Computed values

formula	space group	case	theory	remark	result	experimental value
ZnBe5N4	P3m1	compare: mixture	RPBE	-	V0 (RPBE) 7.78 Å³/atom; formation energy computed using the RPBE functional -0.673 eV/atom	-
Ca2Y2Sn2O	I4/mmm	-	r2SCAN+rVV10	-	total magnetic moment per atom 0.0 μB per atom	-
Cu2O(SeO4)	#12	-	r2SCAN+rVV10	-	ΔEf -0.7 eV/atom	-
CaZrTeO6	#149	-	HSE06	-	calculated E_gap 4.6 eV	-
SrLa2O4	#36	-	the learned potential PET-MAD, at its own relaxed structure and not DFT's	-	equilibrium volume predicted by a machine-learned interatomic potential 17.01 Å³/atom; MLFF-predicted E_form after MLFF relaxation -3.439 eV/atom; ML-potential decomposition energy (negative if stable, all structures relaxed with the same potential) 52 meV atom⁻¹	-
Pt2CuB2	#194	-	r2SCAN	-	ΔEf 0.0 eV/atom	-
KSrTiOsO6	#99	-	r2SCAN+U	-	crystal density 6.39 g/cm³; formation energy with respect to competing phases 20 meV atom⁻¹	-
PBr4	Cm	-	r2SCAN+D4	-	ΔEf -0.4 eV/atom	-
C14 FeBe2	P63/mmc	transition: Curie	PBE linear response	-	Curie-Weiss temperature from linear response 1418 K; linear-response magnon bandwidth W 1022 meV; magnon stiffness (linear response) 518 meV Å²	-
NaBeAs	#129	-	r2SCAN	-	high-frequency dielectric constant ε∞ (r2SCAN) 7.26	-
Sc8ZrTe	Cmc21	-	PBEsol	-	crystal density 4.15 g/cm³; N(EF) 1.34 per eV per atom	-
MgMoO4	Imm2	-	PBE	-	ΔEf -2.3 eV/atom	MgMoO4 (C2/m): formation enthalpy -329.9 kcal/mol (298 K)
CoIr2Se4	#227	-	r2SCAN+rVV10	-	total magnetic moment per atom 0.0 μB per atom	-
boron trisulfide	#9	-	r2SCAN	-	calculated E_gap 2.0 eV	B2S3 (phase not stated): band gap 3.7 eV
CaTiAsH	#129	-	r2SCAN	the magnetic order is undecided	maximum local magnetic moment 0.40 Bohr magnetons; magnetisation μ0M 0.00 T; absolute spin polarisation at the Fermi level 0.0 %; energetic preference for ferromagnetism over the lowest-lying alternative ordering -2 meV per magnetic atom	-
NaScSn	#62	-	PBE	-	volume per atom 28 Å³/atom	-